Compound & Case & Theory & Remark & Result \\
\hline
second intermediate in the aqueous oxidation of the Si-Ge bond of SiH2(OH)-GeH3 (a cluster model of SiGe) by peracetic acid with HF & 3 further explicit waters, etchant at 1 mol/L, its parts already together, multistep oxidation; at this point: adduct & ωB97M-V/SMD//B3LYP-D4 & - & Si-Ge Wiberg bond order (bond to the leaving group) 0.74; intrinsic atomic orbital charge on the central Si 1.05 e; intrinsic atomic orbital charge on the leaving Ge 0.08 e; Si-F Wiberg bond order (new bond) 0.47 \\
amorphous multicomponent oxide with In, Ga and Zn cations in a mole ratio of 2:1:2 & O atom (bonded to 1 In and 2 Ga; to 2 In and 2 Ga without the defect; 2.84 Å from the defect) at an O vacancy (charge +2; the missing O was bonded to 2 In and 1 Zn; nearest metals In at 2.3 Å, Zn at 2.6 Å, Zn at 2.8 Å, In at 2.9 Å and Zn at 3.2 Å) & HSE06 on r²SCAN geometries & such values missed their lab check; a learned potential made the glass & quadrupole coupling C_Q of ¹⁷O 3.27 MHz \\
Pt(CH3)F5 on Pt(111) & - & rev-vdW-DF2 & this method missed its lab check & formation energy (against Pt(s), CH4(g), HF(g) and H2(g)) 4.40 eV \\
a Ge dangling bond (backed by two Ge and one O) near the interface of Al2O3 on Ge(001) & 0.9 Å into the Ge from interface 1, the upper (001) face of Ge against Al2O3, total charge 0, reaction: Ge• + H2 → Ge-H + H & RPBE & one path at one site in one model; not checked against measurements & reaction energy from separated reactants to separated products 1.76 eV \\
gaseous AsHF2 & name: difluoroarsine & G0W0@ωB97X-D3(BJ)//ωB97X-D3(BJ) & - & binding energy of occupied level 7 (counted from the highest, with levels of like energy grouped) 17.1 eV \\
bimolecular gas-phase exchange TaH(CH3)3Cl + AlH3 → TaH2(CH3)3 + AlH2Cl & - & PBE0-D3(BJ)//ωB97X-D3(BJ) & not checked against measurements & reaction enthalpy at 298 K 15.9 kJ/mol \\
wurtzite CdS (P63mc) with In on 6.25% of the Cd sites (1.2×10²¹ cm⁻³) & periodic array of neutral dopants, at the undoped r2SCAN+rVV10 lattice, no spin-orbit coupling & LAK on r²SCAN geometries & not checked against measurements; the Fermi level is uncertain & Fermi level above the conduction band edge 1.185 eV \\
wurtzite ZnO with 25% Be on the cation sublattice & (0001) film at +1% biaxial strain, one quasi-random Zn36Be12O48 cell, uniform polarization reversal through the layered hexagonal structure & LDA & not checked against measurements & switching barrier 226.5 meV per formula unit; energy of the reversed state relative to the start, with the dopants left in place -2.5 meV per formula unit; spontaneous polarization (half the charge switched along c) 91.2 μC/cm² \\